Calculated properties

Task: estimate the r2SCAN+U+rVV10 shifted to the HSE06 gap result for SrCa2VCl8 (space group P2/m).
Answer: long-wavelength limit of the optical refractive index n_∞ 1.70, high-frequency dielectric constant ε_∞ 2.88, index of refraction at 589 nm 1.72, optical birefringence (λ → ∞) 0.023, double refraction for 589 nm light 0.024 and Abbe no. 46

Q: What does r2SCAN shifted to the HSE06 gap + SOC give for Rb3I2Cl (space group P-3m1)?
A: The long-wavelength limit of the optical refractive index n_∞ is 1.66, the high-frequency dielectric constant ε_∞ is 2.77, the index of refraction at 589 nm is 1.70, the optical birefringence (λ → ∞) is 0.007, the double refraction for 589 nm light is 0.008 and the Abbe no. is 30.

Q: What does r2SCAN+rVV10 shifted to the HSE06 gap give for FrAuPo (space group Pmma)?
A: The long-wavelength limit of the optical refractive index n_∞ is 2.67, the high-frequency dielectric constant ε_∞ is 7.12, the index of refraction at 589 nm is 3.30, the optical birefringence (λ → ∞) is 0.696, the double refraction for 589 nm light is 1.454 and the direct absorption edge (α = 1 μm⁻¹) is 1.96 eV.

Task: estimate the r2SCAN+rVV10 shifted to the HSE06 gap result for PdSCl4 (space group C2/c).
Answer: long-wavelength limit of the optical refractive index n_∞ 1.82, high-frequency dielectric constant ε_∞ 3.32, index of refraction at 589 nm 1.48, optical birefringence (λ → ∞) 0.238, double refraction for 589 nm light 0.492 and direct absorption edge (α = 1 μm⁻¹) 1.38 eV

Task: estimate the r2SCAN+U shifted to the HSE06 gap result for KFe4(PO4)3 (space group P2_1/c).
Answer: long-wavelength limit of the optical refractive index n_∞ 1.69, high-frequency dielectric constant ε_∞ 2.85, index of refraction at 589 nm 1.71, optical birefringence (λ → ∞) 0.014, double refraction for 589 nm light 0.016 and Abbe no. 46

Q: What does r2SCAN+U shifted to the HSE06 gap give for LiNiAsO4 (space group Pnma)?
A: The long-wavelength limit of the optical refractive index n_∞ is 1.82, the high-frequency dielectric constant ε_∞ is 3.31, the index of refraction at 589 nm is 1.85, the optical birefringence (λ → ∞) is 0.062, the double refraction for 589 nm light is 0.064 and the Abbe no. is 43.

Task: estimate the r2SCAN+rVV10 shifted to the HSE06 gap result for C10H16N6O6 (space group P2_1/c).
Answer: long-wavelength limit of the optical refractive index n_∞ 1.66, high-frequency dielectric constant ε_∞ 2.75, index of refraction at 589 nm 1.68, optical birefringence (λ → ∞) 0.242, double refraction for 589 nm light 0.258 and Abbe no. 43

Q: What does r2SCAN+rVV10 shifted to the HSE06 gap give for K2HfSe3 (space group Cmcm)?
A: The long-wavelength limit of the optical refractive index n_∞ is 2.21, the high-frequency dielectric constant ε_∞ is 4.88, the index of refraction at 589 nm is 2.46, the optical birefringence (λ → ∞) is 0.208, the double refraction for 589 nm light is 0.540 and the direct absorption edge (α = 1 μm⁻¹) is 2.25 eV.

Q: What does r2SCAN+rVV10 shifted to the HSE06 gap give for Rh2TeSCl2 (space group Cm)?
A: The long-wavelength limit of the optical refractive index n_∞ is 3.00, the high-frequency dielectric constant ε_∞ is 8.98, the index of refraction at 589 nm is 3.69, the optical birefringence (λ → ∞) is 0.448, the double refraction for 589 nm light is 0.737 and the direct absorption edge (α = 1 μm⁻¹) is 2.06 eV.

Q: What does r2SCAN shifted to the HSE06 gap give for Na2MgHfS4 (space group P2/m)?
A: The long-wavelength limit of the optical refractive index n_∞ is 2.32, the high-frequency dielectric constant ε_∞ is 5.40, the index of refraction at 589 nm is 2.49, the optical birefringence (λ → ∞) is 0.167, the double refraction for 589 nm light is 0.298 and the direct absorption edge (α = 1 μm⁻¹) is 2.32 eV.

Task: estimate the r2SCAN shifted to the HSE06 gap result for La2GdSbO7 (space group Imma).
Answer: long-wavelength limit of the optical refractive index n_∞ 1.96, high-frequency dielectric constant ε_∞ 3.86, index of refraction at 589 nm 2.00, optical birefringence (λ → ∞) 0.017, double refraction for 589 nm light 0.018 and Abbe no. 41

Task: estimate the r2SCAN shifted to the HSE06 gap result for Ca3Ta2O8 (space group C2/c).
Answer: long-wavelength limit of the optical refractive index n_∞ 1.89, high-frequency dielectric constant ε_∞ 3.57, index of refraction at 589 nm 1.92, optical birefringence (λ → ∞) 0.051, double refraction for 589 nm light 0.056 and Abbe no. 41